Simulation summary

With HSE06 on r²SCAN geometries, we obtain for an In atom (bonded to 6 O; 2.75 Å from the defect) at interstitial H (charge +1; as a hydroxyl; nearest metals In at 2.4 Å, In at 2.7 Å, In at 2.8 Å, In at 2.9 Å and In at 3.7 Å) in In2O3 with an amorphous structure (remark: such values missed their lab check, which had only other elements; a learned potential made the glass) a ¹¹⁵In quadrupolar coupling constant C_Q of 188 MHz. With LAK on r²SCAN geometries, we obtain for an In atom (bonded to 5 O at 2.06 to 2.15 Å) in amorphous In-Zn oxide (In:Zn = 2:1) (defect-free, quenched sample 7) (remark: such values missed their lab check, which had only other elements; a learned potential made the glass) a ¹¹⁵In quadrupolar coupling constant C_Q of 206 MHz. With HSE06 on r²SCAN geometries, we obtain for an In atom (bonded to 6 O; 3.87 Å from the defect) at an O vacancy holding one H (charge -1; as H on metal; the missing O was bonded to 2 In and 2 Ga; nearest metals In at 1.6 Å, In at 2.0 Å, Ga at 2.2 Å, Ga at 3.0 Å and Ga at 3.3 Å) in amorphous ternary oxide containing indium and gallium in a mole ratio of 2 to 1 (remark: such values missed their lab check, which had only other elements; a learned potential made the glass; it may ionize in a larger cell; metals trap two of the electrons, and in HSE06 such forms are almost never as stable as charge +1; includes a lasting rearrangement of the glass) a ¹¹⁵In quadrupolar coupling constant C_Q of 230 MHz. With r²SCAN with semicore states, we obtain for an In atom (bonded to 6 O at 2.07 to 2.58 Å) in amorphous ternary oxide containing indium and zinc in a mole ratio of 5 to 1 (no defects, quench #4) (remark: such values missed their lab check, which had only other elements; a learned potential made the glass) a ¹¹⁵In quadrupolar coupling constant C_Q of 164 MHz.